First-principles data

Q: What does GFN1-xTB (tight binding) give for monoclinic AlAs2Ga2InP2 (space group P2, monoclinic)?
A: The V/N is 23 Å³/atom.

Q: What does PBEsol give for tetragonal KNb2O6Sr (space group P4/mmm, tetragonal)?
A: The V/N is 13 Å³/atom.

Q: What does r2SCAN+SOC give for Cu6SnWSe4S4 (space group Imm2)?
A: The V/N is 21 Å³/atom.

Task: estimate the PBEsol result for rhombohedral Br2FrK (space group R-3m, rhombohedral).
Answer: V/N 42 Å³/atom

Q: What does MACE-MPA-0 (machine-learned potential) give for hexagonal Br2IRb (space group P63/mmc, hexagonal)?
A: The V/N is 56 Å³/atom.

Task: estimate the rev-vdW-DF2 result for rhombohedral CdMgO2 (space group R-3m, rhombohedral) (-1% biaxial strain in the (0001) plane).
Answer: V/N 11 Å³/atom

Task: estimate the r2SCAN result for Ir2SbAsSe2 (space group P21) (-0.75% uniaxial strain along [001]).
Answer: V/N 19 Å³/atom

Q: What does r2SCAN+SOC give for tetragonal HfIn6Mg2Zr3 (space group I4mm, tetragonal)?
A: The V/N is 22 Å³/atom.

Q: What does HSE06+D3(BJ) give for rhombohedral Br3Y (space group R-3, rhombohedral)?
A: The V/N is 33 Å³/atom.

Task: estimate the LDA result for monoclinic As4BaPb4Sr (space group P2/m, monoclinic).
Answer: V/N 29 Å³/atom

Task: estimate the r2SCAN result for ScMo5 (space group C2/m).
Answer: V/N 16 Å³/atom

Task: estimate the r2SCAN result for tetragonal Ag3Ca8Zn (space group P422, tetragonal).
Answer: V/N 31 Å³/atom